First-principles data

Formula  Case  Theory  Remark  Mean length of the O-Hf bonds to the surface [Å]  Mean Bader charge of a molecule's largest adsorbed fragment [e]  Change in the cell's dipole moment from the uninhibited surface (positive if its positive end points outward) [e Å]
amorphous HfO2 with 6.7 OH per nm²  full inhibitor layer of phenylphosphonic acid (bound by PhPO3H2 + OH* → PC6H5O3* + H* + H2O), 1.19 nm² cell, 3.3 molecules per nm²  r²SCAN+rVV10  one patch of a glass that a learned potential made; some protons have moved; the first product reacted further  2.16  -1.13  0.15